DFT results

crystal, system, method, remark, quadrupole coupling C_Q of ¹⁷O [MHz]
amorphous InGaZnO4, "O atom (bonded to 1 Ga and 2 Zn; to 1 In, 1 Ga and 2 Zn without the defect; 2.25 Å from the defect) at interstitial H (charge -1; as a hydroxyl; nearest metals Zn at 2.4 Å, Ga at 2.6 Å, In at 2.6 Å, In at 2.9 Å and Zn at 3.2 Å)", LAK on r2SCAN geometries, "such values missed their lab check; a learned potential made the glass; it may ionize in a larger cell; metals trap two of the electrons, and in HSE06 such forms are almost never as stable as charge +1; includes a lasting rearrangement of the glass", 3.34